DFT results

With r²SCAN, we obtain for interstitial H in Au2Al3Si (Pn-3m) (remark: sensitive to the k-mesh) a binding energy of a single interstitial H atom of -1.10 eV.
With OFR2, we obtain for the H interstitial (H_i) in Ag2Ca3Ga9 (Immm, #71) (remark: in a cell of 28 atoms) a binding energy of a single interstitial H atom of -0.43 eV and a relaxation volume Ω_rel of an interstitial hydrogen atom of 4.4 Å³.
With r²SCAN, we obtain for the H interstitial (H_i) in CoFe2Pd3 (P4/mmm, #123) a binding energy of a single interstitial H atom of 0.14 eV, a relaxation volume Ω_rel of an interstitial hydrogen atom of 1.6 Å³, a total magnetic moment of the cell with one extra H atom relative to the pristine cell of -0.52 Bohr magnetons and a loss of net moment upon insertion of a single hydrogen atom of 0.52 Bohr magnetons.
Calculations on the H interstitial (H_i) in CrLiTe2 (P-3m1, #164) with r²SCAN yield a binding energy of a single interstitial H atom of -1.27 eV, a relaxation volume Ω_rel of an interstitial hydrogen atom of 9.5 Å³ and a total magnetic moment of the cell with one extra H atom relative to the pristine cell of 1 Bohr magnetons.
Calculations on the H interstitial (H_i) in D019 Fe3Sn (P6_3/mmc, #194) with r²SCAN yield a binding energy of a single interstitial H atom of -0.13 eV, a relaxation volume Ω_rel of an interstitial hydrogen atom of 1.3 Å³, a total magnetic moment of the cell with one extra H atom relative to the pristine cell of -0.30 Bohr magnetons and a loss of net moment upon insertion of a single hydrogen atom of 0.30 Bohr magnetons.
With r²SCAN, we obtain for the H interstitial (H_i) in Fe5Pt3 (Cmmm, #65) a binding energy of a single interstitial H atom of -0.27 eV and a relaxation volume Ω_rel of an interstitial hydrogen atom of 1.1 Å³.
Calculations on the H interstitial (H_i) in Cu9GaMg2Sn4Te16 (P-42m, #111) with r2SCAN+rVV10 yield a binding energy of a single interstitial H atom of -0.61 eV, a relaxation volume Ω_rel of an interstitial hydrogen atom of -4.9 Å³ and a total magnetic moment of the cell with one extra H atom relative to the pristine cell of 0.00 Bohr magnetons.
With r²SCAN, we obtain for interstitial H in ScMo3B8 (Fmmm) a binding energy of a single interstitial H atom of -1.97 eV, a relaxation volume Ω_rel of an interstitial hydrogen atom of 4.4 Å³ and a total magnetic moment of the cell with one extra H atom relative to the pristine cell of 0.43 Bohr magnetons.
With r²SCAN, we obtain for the H interstitial (H_i) in KN30W19 (P-62m, #189) a binding energy of a single interstitial H atom of 1.56 eV, a relaxation volume Ω_rel of an interstitial hydrogen atom of -0.1 Å³ and a total magnetic moment of the cell with one extra H atom relative to the pristine cell of 0.00 Bohr magnetons.
Calculations on the H interstitial (H_i) in Co3Nb2Rh3 (Im-3m, #229) with r²SCAN yield a binding energy of a single interstitial H atom of 0.35 eV, a relaxation volume Ω_rel of an interstitial hydrogen atom of 0.5 Å³, a total magnetic moment of the cell with one extra H atom relative to the pristine cell of -1.22 Bohr magnetons and a loss of net moment upon insertion of a single hydrogen atom of 1.22 Bohr magnetons.
Calculations on interstitial H in In4Sb3P (Pmm2) with r2SCAN+rVV10 (remark: in a cell of 16 atoms) yield a binding energy of a single interstitial H atom of -1.14 eV and a relaxation volume Ω_rel of an interstitial hydrogen atom of 20.7 Å³.
Calculations on the H interstitial (H_i) in Os4Si3Zn (P4/mmm, #123) with r²SCAN (remark: in a cell of 16 atoms) yield a binding energy of a single interstitial H atom of -0.89 eV and a relaxation volume Ω_rel of an interstitial hydrogen atom of 4.8 Å³.
Calculations on interstitial H in ThMn2SiC (Cmcm) with SCAN (remark: in a cell of 20 atoms) yield a binding energy of a single interstitial H atom of -0.34 eV and a relaxation volume Ω_rel of an interstitial hydrogen atom of 1.0 Å³.
With r²SCAN, we obtain for the H interstitial (H_i) in N43Zr32 (P-1, #2) a binding energy of a single interstitial H atom of 1.97 eV, a relaxation volume Ω_rel of an interstitial hydrogen atom of 2.3 Å³ and a total magnetic moment of the cell with one extra H atom relative to the pristine cell of -1 Bohr magnetons.
Calculations on the H interstitial (H_i) in B2MoW (I4_1md, #109) with r²SCAN yield a binding energy of a single interstitial H atom of -1.56 eV, a relaxation volume Ω_rel of an interstitial hydrogen atom of 2.8 Å³ and a total magnetic moment of the cell with one extra H atom relative to the pristine cell of 0.00 Bohr magnetons.
With r²SCAN, we obtain for the H interstitial (H_i) in InLaMg (P-62m, #189) a binding energy of a single interstitial H atom of 0.24 eV, a relaxation volume Ω_rel of an interstitial hydrogen atom of 0.9 Å³ and a total magnetic moment of the cell with one extra H atom relative to the pristine cell of 0.00 Bohr magnetons.
Calculations on interstitial H in AuIn2 (Fm-3m) with r²SCAN (remark: in a cell of 12 atoms) yield a binding energy of a single interstitial H atom of -0.94 eV and a relaxation volume Ω_rel of an interstitial hydrogen atom of 8.8 Å³.
With r²SCAN, we obtain for the H interstitial (H_i) in C37W35 (P-6m2, #187) a binding energy of a single interstitial H atom of -0.03 eV, a relaxation volume Ω_rel of an interstitial hydrogen atom of 1.5 Å³ and a total magnetic moment of the cell with one extra H atom relative to the pristine cell of 0.00 Bohr magnetons.
Calculations on the H interstitial (H_i) in Al2As4BeGe (I-4, #82) with r2SCAN+rVV10 yield a binding energy of a single interstitial H atom of -1.66 eV, a relaxation volume Ω_rel of an interstitial hydrogen atom of 11.1 Å³ and a total magnetic moment of the cell with one extra H atom relative to the pristine cell of 0.00 Bohr magnetons.
Calculations on the H interstitial (H_i) in rock-salt yttrium antimonide with r2SCAN+rVV10 yield a binding energy of a single interstitial H atom of -1.06 eV, a relaxation volume Ω_rel of an interstitial hydrogen atom of -1.4 Å³ and a total magnetic moment of the cell with one extra H atom relative to the pristine cell of 0.00 Bohr magnetons.
Calculations on the H interstitial (H_i) in N31Zr24 (Pm, #6) with r²SCAN yield a binding energy of a single interstitial H atom of 0.61 eV, a relaxation volume Ω_rel of an interstitial hydrogen atom of 3.1 Å³ and a total magnetic moment of the cell with one extra H atom relative to the pristine cell of 0.00 Bohr magnetons.
Calculations on the H interstitial (H_i) in hexagonal Ni17Y2 with r²SCAN yield a binding energy of a single interstitial H atom of 0.28 eV, a relaxation volume Ω_rel of an interstitial hydrogen atom of 1.6 Å³, a total magnetic moment of the cell with one extra H atom relative to the pristine cell of -0.48 Bohr magnetons and a loss of net moment upon insertion of a single hydrogen atom of 0.48 Bohr magnetons.
With r²SCAN, we obtain for the H interstitial (H_i) in Ba3N21Ti14 (P3, #143) a binding energy of a single interstitial H atom of 1.60 eV, a relaxation volume Ω_rel of an interstitial hydrogen atom of 0.0 Å³ and a total magnetic moment of the cell with one extra H atom relative to the pristine cell of 0.00 Bohr magnetons.
Calculations on interstitial H in GaAlP2 (P-4m2) with r²SCAN yield a binding energy of a single interstitial H atom of -1.88 eV, a relaxation volume Ω_rel of an interstitial hydrogen atom of 9.2 Å³ and a total magnetic moment of the cell with one extra H atom relative to the pristine cell of 0.00 Bohr magnetons.
Calculations on the H interstitial (H_i) in Er2Ni2Sc (R-3, #148) with r²SCAN (remark: 4f moments left out) yield a binding energy of a single interstitial H atom of 1.01 eV, a relaxation volume Ω_rel of an interstitial hydrogen atom of -2.0 Å³ and a total magnetic moment of the cell with one extra H atom relative to the pristine cell of 0.00 Bohr magnetons.
Calculations on the H interstitial (H_i) in BeNiW (Ama2, #40) with r²SCAN yield a binding energy of a single interstitial H atom of -0.21 eV, a relaxation volume Ω_rel of an interstitial hydrogen atom of 2.7 Å³ and a total magnetic moment of the cell with one extra H atom relative to the pristine cell of 0.00 Bohr magnetons.
Calculations on the H interstitial (H_i) in AgPt3Sn4 (P6_3/mmc, #194) with r²SCAN yield a binding energy of a single interstitial H atom of -0.85 eV, a relaxation volume Ω_rel of an interstitial hydrogen atom of 4.7 Å³ and a total magnetic moment of the cell with one extra H atom relative to the pristine cell of 0.00 Bohr magnetons.
With r²SCAN, we obtain for the H interstitial (H_i) in AsLiMg (F-43m, #216) a binding energy of a single interstitial H atom of -1.75 eV, a relaxation volume Ω_rel of an interstitial hydrogen atom of 2.7 Å³ and a total magnetic moment of the cell with one extra H atom relative to the pristine cell of 0.97 Bohr magnetons.
With r²SCAN, we obtain for the H interstitial (H_i) in GeSbZr (P4/nmm, #129) a binding energy of a single interstitial H atom of -0.32 eV, a relaxation volume Ω_rel of an interstitial hydrogen atom of 2.8 Å³ and a total magnetic moment of the cell with one extra H atom relative to the pristine cell of 0.00 Bohr magnetons.
With r²SCAN, we obtain for the H interstitial (H_i) in CaLa8Pd6 (R-3, #148) a binding energy of a single interstitial H atom of 0.92 eV, a relaxation volume Ω_rel of an interstitial hydrogen atom of -2.3 Å³ and a total magnetic moment of the cell with one extra H atom relative to the pristine cell of 0.00 Bohr magnetons.
With r²SCAN, we obtain for the H interstitial (H_i) in PbPt3Sn5 (P4/nmm, #129) (remark: sensitive to the k-mesh) a binding energy of a single interstitial H atom of -0.78 eV.
With r²SCAN, we obtain for interstitial H in Ir2ZnAl (Fm-3m) a binding energy of a single interstitial H atom of -0.67 eV, a relaxation volume Ω_rel of an interstitial hydrogen atom of 3.8 Å³ and a total magnetic moment of the cell with one extra H atom relative to the pristine cell of 0.00 Bohr magnetons.